Calculated properties

[r²SCAN+rVV10] TiSnPtS6 (P-31c): heat of formation = -0.82 eV atom⁻¹
[HSE06] Bi₆GeTe₃Se₂ (#12): atomic volume = 29.9 Å³ per atom